Computed values

AgAuLa (space group Imm2) was studied in r2SCAN meta-GGA, where its density equals 10.15 g/cm³, its energy above competing phases equals 18 meV/atom, its cohesive energy equals 4.03 eV/atom and its states at Fermi level equals 0.75 per eV per atom.

GdMgAu2 (space group Fm-3m) was studied in r²SCAN+rVV10, where its density equals 11.57 g/cm³, its energy above competing phases equals -16 meV/atom, its cohesive energy equals 4.18 eV/atom and its states at Fermi level equals 0.49 per eV per atom.

Within r2SCAN meta-GGA, K3O6Pb4 (space group R3) is found to have a density of 5.66 g/cm³, an energy above competing phases of 121 meV/atom, a cohesive energy of 3.63 eV/atom and a states at Fermi level of 0.34 per eV per atom.

Within r2SCAN meta-GGA, B2Be2O5 (space group I-42m) is found to have a density of 2.27 g/cm³ and a cohesive energy of 6.45 eV/atom.

Cl2HoO2Sc (space group Pmmn) was studied in HSE06 hybrid DFT (remark: 4f levels left out), where its theoretical least direct gap equals 4.54 eV.

Within HSEsol, Cs2WO4 (cesium tungstate) (space group Pnma) is found to have a net moment of 0.0 μB per atom.

Within DFT (PBE), C2Cl3EuGd3 (space group P2_1/m) is found to have a density of 5.98 g/cm³, an energy above competing phases of 61 meV/atom, a cohesive energy of 4.96 eV/atom and a states at Fermi level of 0.36 per eV per atom.

Within HSE06 hybrid DFT, AsLiSr (space group P2_13) is found to have a theoretical least direct gap of 2.25 eV.

Within r²SCAN+rVV10, Ca4P2Te (space group R-3m) is found to have a density of 2.95 g/cm³, an energy above competing phases of 22 meV/atom and a cohesive energy of 4.12 eV/atom.

Within r2SCAN meta-GGA, AsGaY2 (space group Cmcm) is found to have a volume of 25 Å³ per atom.

LuO8RbW2 (space group P4/nnc) was studied in HSE06 hybrid DFT, where its theoretical band gap equals 5.9 eV.

Cl2H2P (space group P1) (NM calculation) was studied in r²SCAN+D4, where its theoretical band gap equals 3.5 eV.

NaO2Pd (space group C2/m) was studied in r2SCAN meta-GGA, where its volume equals 11 Å³ per atom.

CaLa4Te7 (space group P-3m1) was studied in r²SCAN+rVV10, where its net moment equals 0.0 μB per atom.

AgORb (space group I4/mmm) was studied in r2SCAN meta-GGA, where its net moment equals 0.0 μB per atom.

Within r²SCAN+rVV10, Yb2O3 (ytterbium oxide) (space group Pmma) is found to have a net moment of 0.0 μB per atom.